Calculated properties

crystal & space group & case & theory & remark & formation energy [eV] \\
\hline
Pt$_4$Pd$_3$ & Immm & neutral missing Pd atom (next to 2 Pd and 10 Pt), in the palladium-rich limit, using a cell of 35 atoms & DFT-r2SCAN & - & 0.99 \\
SnSi$_2$Ge$_3$ & Cc & neutral Sn self-interstitial, 36-atom supercell, elemental reference states & r2SCAN+rVV10 & doubtful & 4.35 \\